Calculated properties

BaCd11 (I4_1/amd, no. 141), (210) slab / r²SCAN / surface energy γ: 0.68 J/m^2
Sc4Sb3Se (R-3m, no. 166), (01-18) slab / r²SCAN / surface energy γ: 0.52 J/m^2
Ba2P2TeO9 (P-1, no. 2) / r²SCAN / K0: 54 GPa
ZnGeTeO6 (P-31c) / HSE06 / formation energy: -1.20 eV per atom
TiTa2Se4 (C2/m, no. 12), (20-1) slab / r²SCAN / surface energy γ: 0.34 J/m^2
Mg4Ti5TaO16 (P1, no. 1) / r²SCAN / K0: 135 GPa
D8m Cr5Si3, (211) slab, spin polarisation off / r²SCAN / surface energy γ: 2.62 J/m^2
Pr2ErSi2 (P4/mbm, no. 127), (111) slab / r²SCAN / E_vac − EF: 3.63 eV
CdSbP (Pna2_1, no. 33), (201) slab / r2SCAN+rVV10 / surface energy γ: 0.57 J/m^2
rocksalt PbSe / HSE06 / computed minimum vertical gap between the valence and conduction bands: 0.73 eV; vs expt.: smallest direct gap 0.29 eV (rocksalt, 300 K)
C15 ScAl2 (Fd-3m) / PBEsol / K0: 93 GPa
Hf5Ga3 (P6_3/mcm, no. 193) / r²SCAN / calculated density: 11.78 g/cc / energy relative to the most stable decomposition products: -14 meV atom⁻¹ / E_coh per atom: 5.60 eV per atom / DOS at EF: 0.68 per eV per atom
wurtzite CdS, Cu_{i} / the study of a defect in DD-RSH-CAM (with r2SCAN+rVV10's lattice and size correction) / min(ET − EV, EC − ET) for the deepest defect level in DD-RSH-CAM: 0.36 eV
NaAlP2S6 (Fdd2, no. 43) / r2SCAN+rVV10 / calculated density: 2.23 g/cc / energy relative to the most stable decomposition products: -26 meV atom⁻¹ / E_coh per atom: 3.81 eV per atom
ZnGaON (Pca21), (010) surface / r²SCAN / surface energy γ: 1.09 J/m^2
Y5Ir2O12 (C2/m) / r²SCAN / computed minimum vertical gap between the valence and conduction bands: 0.14 eV